First-principles data

| Compound | Symmetry | Case | Theory | Remark | Result |
|---|---|---|---|---|---|
| PbInTiS4 | Pnma | (201) surface | r2SCAN | - | specific surface energy 0.43 J m⁻² |
| In₃O₆Y | P1, #1 | - | r2SCAN | - | atomic volume 13.6 A^3/atom |
| AgSnF₅·H₂O | Pc, #7 | - | r2SCAN | - | G 12 GPa; elastic modulus 30 GPa |
| InMo₂Ti | P4/nmm, #129 | - | r2SCAN | the magnetic order is undecided | total magnetic moment per atom 0.00 μB/atom |
| In₃LaO₆ | P2₁/c, #14 | - | r2SCAN | - | calculated band-gap energy 2.77 eV |
| NbMn2AlC2 | P63/mmc | (10-10) surface | r2SCAN | - | specific surface energy 1.57 J m⁻² |
| Mg₃O₁₂Sc₂Si₃ | Ia3̄d, #230 | - | HSE06 | - | calculated E_g^dir 6.48 eV |
| GeIn₂NiO₆ | Pc, #7 | - | r2SCAN+U | - | largest site-resolved magnetic moment 1.69 μ_B; saturation magnetic polarisation J_s 0.00 T; energy of the lowest non-ferromagnetic order relative to the ferromagnetic state -1 meV per magnetic atom |
| AlIn₄N₅ | P2₁, #4 | - | r2SCAN | - | total magnetic moment per atom 0.00 μB/atom |
| HfSn2O6 | Pbcn | - | r2SCAN+rVV10 | - | atomic volume 12.1 A^3/atom |
| RuTeY₄ | Pnma, #62 | - | r2SCAN | - | atomic volume 26.7 A^3/atom |
| AsAu₂PZr | Pmmn, #59 | - | r2SCAN+rVV10 | - | atomic volume 17.7 A^3/atom |